Simulation summary

According to HSE12, Ru₂NbTi (space group P4/mmm, tetragonal) has an elastic constant C13 of 171.1 GPa, an elastic constant C33 of 441.9 GPa, an elastic constant C44 of 109.4 GPa, a Poisson's ratio (Hill average) of 0.300, a longitudinal speed of sound in a polycrystal of 6.621 km/s and a transverse speed of sound in a polycrystal of 3.537 km/s.